We ran PBEsol ΔSCF on r²SCAN+rVV10 geometries on a surface Ni atom (bonded to 4 Si, and to I and Ti of the adsorbate; 0.2 Å above the adsorbate-free surface's top heavy atom) beside reacted TiI4 (split into I2Ti (on Ni and Si), I (on Si) and I (on Ni)) on clean NiSi(010) (Pnma setting, b the shortest axis) (θ = 0.89 nm⁻²) (remark: its lab check passed, but had no case like this; the thin slab distorts; the surface is metastable, as it has a lower form; other products may be lower) and found that its E_B(Ni 2p3/2) − E_B(substrate Ni 2p3/2) is -0.69 eV.